DFT results

CsLuSnS4 (space group P21)
functional: r2SCAN+rVV10
shear modulus: 13 GPa
Young's modulus: 34 GPa